DFT results

amorphous InGaZnO$_{4}$ cooled from the melt at 3 K/ps, O atom (bonded to 3 In and 1 Ga at 1.94 to 2.34 Å), melt-quench model no. 4, without defects by r²SCAN (remark: such values missed their lab check; a learned potential made the glass) => oxygen-17 quadrupolar coupling C_Q 2.49 MHz, quadrupolar asymmetry parameter η$_{Q}$ 0.46